crystal & space group & case & theory & migration barrier for Cl by vacancies in all three directions [eV] \\
\hline
PbCl₂ & Fm3̄m & ion: Cl, by: vacancy, directions: 3 & r²SCAN+rVV10 (on a learned potential's structures, which DFT didn't relax again where its forces were small, with any size correction from that potential's own relaxations) & 0.20 \\
orthorhombic PbCsCl₃ & Pnma & ion: Cl, by: vacancy, directions: 3 & r²SCAN+rVV10 (on a learned potential's structures, which DFT didn't relax again where its forces were small, with any size correction from that potential's own relaxations) & 0.26 \\